DFT results

Calculations on Na (single atom) / free-standing 1L h-BN with one V_N (where the adatom comes to rest from above, 2D periodic sheet model with 71 atoms) with HSE06+rVV10 on r²SCAN+rVV10 geometries yield a highest occupied molecular orbital (HOMO) energy with respect to the vacuum on the atom's side of the sheet of -3.56 eV and an absolute LUMO level on the vacuum scale, atom side of -1.64 eV. With ωB97M-V//ωB97X-D3(BJ), we obtain for the gas-phase dissociation GeH3(CF3)⁺ → GeH3⁺ + CF3 (remark: not checked against measurements) a ΔE of dissociation at 0 K of 0.76 eV. With r²SCAN+rVV10, we obtain for an isolated slab with 6 metal-atom layers built from bulk P21/c Hf0.5Zr0.5O2 in the (100) orientation (Hf/Zr/Hf/Zr plane sequence, 1 O replaced per side per 27 Å² cell, with 2 Cl for every O removed) (remark: not checked against measurements) an avg. cation Bader charge, cation layer no. 1 from surface, avg. of both faces of 2.55 e, an avg. cation Bader charge, cation layer no. 2 from surface, avg. of both faces of 2.66 e and an avg. cation Bader charge, cation layer no. 3 from surface, avg. of both faces of 2.66 e. With r²SCAN+rVV10, we obtain for the reaction MoCl5 → MoCl4* + Cl* at a full inhibitor layer of pyridine (bound by pyridine → C5H4N* + ½ H2; 4.7 per nm²) on bare W(110) surface (cell footprint 1.48 nm²) (remark: not checked against measurements; the inhibitors move aside, over an unknown barrier) an energy of the adsorbed products relative to the separated reactants of -1.86 eV. Calculations on a C atom (bonded to O and 2 C, and to Mo of the surface; C-O 1.46 Å, C-C 1.47 to 1.50 Å, C-surface Mo 2.16 Å) of intact adsorbed hexafluoroacetylacetone (enol) on pristine Mo(110) (at a coverage of 0.89/nm²) with PBEsol ΔSCF on r²SCAN+rVV10 geometries (remark: its lab check passed, but had no case like this) yield a BE(C 1s) relative to the Fermi edge with single-line experimental calibration of 286.12 eV. With r²SCAN with semicore states, we obtain for an In atom (bonded to 5 O at 2.03 to 2.22 Å) in a-InGaZnO4 (cooling rate 3 K/ps) (quenched structure 2, no defects) (remark: such values missed their lab check, which had only other elements; a learned potential made the glass) a C_Q (e²qQ/h) of ¹¹⁵In of -122 MHz. Calculations on the reaction HF(g) → HF(surface, split or whole) on Si(100)-(2×1), with one H on each dimer atom, after adsorbing 2.5 HF per nm² (1.18 nm² cell) with r²SCAN+rVV10 (remark: this method missed its lab check on metals; a rebuilt layer, which a real surface needn't reach) yield a cumulative average reaction energy up to this coverage, starting from zero of -1.37 eV and a ΔE_r averaged over the coverage interval starting at 1.7 nm⁻² and ending at this coverage of -1.22 eV. With HSE06 + transition-state theory with a kT/h prefactor, we obtain for an O vacancy near the interface of Al2O3 on Ga-terminated GaAs(001) (2.5 Å into the amorphous Al2O3 from interface 1, the upper cation-terminated (001) face of GaAs against Al2O3, total charge +1, reaction: H in the O vacancy → the vacancy + H on a nearby anion) (remark: one path at one site in one model; not checked against measurements) a log10 of the forward rate constant (s⁻¹) from the ZPE-corrected barrier at 125 °C of -10.5 and a log10 of the forward rate constant (s⁻¹) from the ZPE-corrected barrier at 400 °C of -0.7. With ωB97M-V//ωB97X-D3(BJ), we obtain for the gas-phase dissociation Ru(acac)(cod)⁻ → Ru(cod)⁻ + acac (acac: acetylacetonato, cod: 1,5-cyclooctadiene) (remark: not checked against measurements) a ΔE of dissociation at 0 K of 5.31 eV. Calculations on HfO2:Gd,Sc (Pbcn, cation fractions 6.25% Gd and 6.25% Sc, compensating V_O on 3.12% of O sites) (stress-free, Hf28Gd2Sc2O62 SQS supercell, one configuration) with r²SCAN+rVV10 (remark: not checked against measurements) yield a ΔE relative to the polar Pca2_1 phase of 103.1 meV per formula unit. Calculations on Cl on C's site next to interstitial H in 4H-SiC [P63mc] (4H polytype, charge -1, spin 1/2, on the hexagonal site of C, about C1 symmetry, nucleus: H with 1 Si at 1.49 Å, part of the defect, 5.26 Å from the atom with the most spin) with DFT-HSE06 yield a ¹H HFC A_xx (principal value of smallest magnitude) of 0.33 MHz, a ¹H hyperfine parameter A_2 (principal values ordered by magnitude) of -0.44 MHz and a strongest principal component of the ¹H hyperfine interaction of -0.55 MHz. Calculations on a shorted capacitor of tetragonal (P4mm) BaTiO3 (001) between RuO2-ended SrRuO3(001) electrodes (17 cation planes thick, ending in BaO, at -3% biaxial strain, cubic perovskite SrRuO3 strained to fit the film, abrupt single-domain model) with r²SCAN+rVV10 (remark: not checked against measurements; carriers spilled into the film in r2SCAN+rVV10, so barriers and fields reflect a pinned band edge, not the interface) yield a zero-field polarization along the film normal for the mid-film geometry of 42.9 μC/cm2. Calculations on D022 Al3Hf [I4/mmm] ((001) top surface, current along [100], single crystal with fully diffuse surfaces, D022 structure) with r²SCAN + a Boltzmann size-effect model (remark: not checked against measurements; its bulk resistivity comes from a calculation that missed its lab check) yield a 295 K resistivity of a square nanowire, 5 nm × 5 nm cross-section of 44.3 μΩ cm, a 295 K resistivity of a square nanowire, 10 nm × 10 nm cross-section of 26.8 μΩ cm and a 295 K resistivity of a square nanowire, 20 nm × 20 nm cross-section of 17.7 μΩ cm. With r²SCAN-D4//ωB97X-D3(BJ), we obtain for gaseous W(PF3) (name: (trifluorophosphine)tungsten) (remark: not checked against measurements; a ground state's spin is unsure) a vertical first electron affinity of 1.01 eV and an EA_adiab of 1.32 eV. With PBEsol (partly with r²SCAN force constants) + T-matrix and Boltzmann transport, we obtain for a Gd-on-Al substitution in α-aluminum oxide [R-3c] (neutral charge state, defect density 1×10²⁰ cm⁻³) (remark: the same calculation in r2SCAN missed its lab check; may not be converged in the phonon mesh) a lattice thermal conductivity perpendicular to the c axis at 300 K of 23.6 W/mK and a phonon thermal conductivity parallel to the c-axis at T = 300 K of 23.8 W/mK. Calculations on amorphous Ga2O3 with one O atom replaced by F (in place of an O atom that had three Ga nearest neighbors at 1.86, 1.89 and 1.96 Å) with HSE06 (relaxed in HSE06) (remark: a learned potential made the glass; not checked against measurements; one site in one model; includes a lasting rearrangement of the glass) yield a (+/-) CTL below the CBM of -0.05 eV. With rev-vdW-DF2, we obtain for Al(CH3)2Cl on Ru(0001) (remark: some starts fell apart, so it may be short-lived) a shortest Al-Ru distance (adsorbate Al, surface Ru) of 2.53 Å, a shortest Cl-Ru distance (adsorbate Cl, surface Ru) of 2.55 Å, an Al–C bond length in the adsorbate of 2.01 Å and an Al–Cl bond length in the adsorbate of 2.24 Å. Calculations on a MoS2/CuBiP2S6 heterostructure (monolayer on polar monolayer) (commensurate 2×2/1×1 heterobilayer, strain applied to the polar layer, whose dipole points at MoS2 on its Cu side) with HSE06-D3(BJ) on r²SCAN+rVV10 geometries (remark: not checked against measurements) yield a vacuum-to-vacuum electrostatic potential step (top minus bottom) of 0.250 V. With ωB97M-V//ωB97X-D3(BJ), we obtain for gaseous Mo(NtBu)Cl2 (name: (tert-butylimido)dichloromolybdenum) (remark: not checked against measurements) an ionisation energy (vertical) of 8.30 eV, an adiabatic ionization energy (AIE) of 7.97 eV and a vertical first electron affinity of 1.49 eV. Calculations on a Si atom (bonded to 4 Si at 2.32 to 2.40 Å; 1.8 Å into the Si from the interface) in a stack of (001)Si/HfSiO4 structure with PBEsol ΔSCF on HSE06 geometries (remark: atoms' shifts narrowly missed their lab check; one small model of the interface; the frozen core made Si's shifts 12% too large in test molecules) yield an E_B − ⟨E_B⟩ for Si 2p (average taken inside the Si layer) of -0.20 eV, an initial-state contribution to the Si 2p core-level shift relative to the mean line inside the Si of -0.29 eV and a total minus initial-state Si 2p core-level shift (both relative to the mean line inside the Si) of 0.09 eV. With r²SCAN-D4//ωB97X-D3(BJ), we obtain for the gas-phase dissociation ZrCl(OH) → ZrCl + OH (remark: not checked against measurements; a ground state's spin is unsure) a BDE(0 K) of 5.51 eV. Calculations on a stack of pseudomorphic GaP on Si(001) (interface (1)) with HISS (remark: the same calculation in HSE06 missed its lab check) yield a valence band offset (VBM of Si less that of GaP) of 0.79 eV. Calculations on the band of the antisymmetric Si-N stretch of NH bonded to two Si (mixed with the bend of NH bonded to two Si; motion of the slab's own bonds; 9 modes per cell) on β-Si3N4(0001) with 6.0 F and 6.0 NH per nm² (1.5 nm² cell) with rev-vdW-DF2 (remark: not checked against measurements) yield a surface-normal component of the infrared intensity per cell of 15 km/mol. With DD-PBE0 on HSE06 geometries, we obtain for a complex of a F-on-N substitution and a Ga vacancy defect in gallium nitride (charge +1, spin 1, about Cs symmetry, nucleus: F with 3 Ga at 2.08 to 2.11 Å, part of the defect, 3.6 Å from the atom with the most spin) (remark: the ground state is unsure) an a_iso(¹⁹F) of -6.57 MHz, an axial component b of the fluorine-19 hyperfine interaction (A∥ = a_iso + 2b) of 0.95 MHz and a site spin magnetisation (Voronoi-cell integration) of 0.000 electrons. With B2GP-PLYP-D3(BJ)//ωB97X-D3(BJ), we obtain for the gas-phase dissociative electron attachment e⁻ + Hf(NMe2)2(OEt) → Hf(NMe2)(OEt)⁻ + NMe2 (remark: not checked against measurements) a 0 K thermochemical threshold energy of 3.74 eV. With DFT (LDA), we obtain for antipolar orthorhombic (Pbca) ZrO2 with Ge on 6.25% of cation sites and uncompensated O vacancies on 3.12% of O sites (stress-free, Zr30Ge2O62 SQS supercell, one configuration) (remark: not checked against measurements) a ΔE relative to the polar Pca2_1 phase of -7.9 meV per formula unit. Calculations on butanethiol adsorbed on amorphous HfO2 with 6.7 × 10¹⁴ F atoms/cm² (1.19 nm² slab cell, gas phase at 10 Pa) with transition-state theory on r²SCAN+rVV10 (remark: not checked against measurements; includes a rearrangement of the surface; one patch of a glass that a learned potential made; the slab has a lower form) yield a lg θ_eq for molecular adsorption at 250 °C, with no reactions considered of -1.3. With ωB97M-V//ωB97X-D3(BJ), we obtain for dissociative electron attachment to gas-phase C2H5Cl yielding CH3CHCl⁻ + H (parent molecule: chloroethane) (remark: not checked against measurements) a 0 K thermochemical threshold energy of 3.59 eV. Calculations on substitutional C on the S sublattice next to an adjacent V_S in the same S sublayer of unsupported monolayer 2H-WS2 with r²SCAN+rVV10 (remark: such values missed their lab check) yield a (+/0) CTL above the VBM of -0.28 eV, a donor ionization energy (+/0) of 2.25 eV, a (+1/0) charge transition level relative to the vacuum level of -6.23 eV, an acceptor ionization energy (0/-) of 1.12 eV, a (0/-) CTL below the CBM of 0.86 eV and a (0/-1) charge transition level relative to the vacuum level of -4.84 eV. Calculations on InP [F-43m] (under a constant hydrostatic pressure of 8 GPa, in shear on (111) along [11-2], other stresses relaxed, stress and strain counted from the hydrostatic state) with HSE06 on r²SCAN geometries (remark: on a coarse k-mesh that may miss the band edges) yield a bandgap at the r2SCAN peak stress of 0.32 eV. With LAK on r²SCAN geometries, we obtain for an In atom (bonded to 6 O; 3.59 Å from the defect) at interstitial H (charge -1; as a hydroxyl; nearest metals Ga at 2.5 Å, Ga at 2.6 Å, Ga at 2.6 Å, In at 2.7 Å and Ga at 3.4 Å) in amorphous In-Ga-Zn-O (In:Ga:Zn = 1:2:1) (remark: such values missed their lab check, which had only other elements; a learned potential made the glass; metals trap two of the electrons, and in HSE06 such forms are almost never as stable as charge +1; includes a lasting rearrangement of the glass) a C_Q (e²qQ/h) of ¹¹⁵In of 178 MHz. With ωB97M(2) with measured sublimation enthalpies, we obtain for the reaction Rh(cod)Cp(g) + 35/2 H2(g) → Rh(s) + 13 CH4(g) (cod: 1,5-cyclooctadiene) (remark: the same calculation in ωB97M-V missed its lab check) a 298 K reaction enthalpy of -12.50 eV.